Computed values

compound  space group  case  theory  strain normal to the (0001) plane [%]
ZrSn₂Se₄Te₂  P3m1, no. 156  (0001)-plane biaxial strain: +0.75%  r2SCAN+D3(BJ)  -0.658